Computed values

r2SCAN+rVV10 predicts that Pm-3m HoHg(110) on P213 CoSi(110) has a work per unit area to separate the interface into two free surfaces of 2.73 J/m^2, a closest atomic contact across the interface of 2.60 Å and a Φ(film) − Φ(substrate) of -1.33 eV.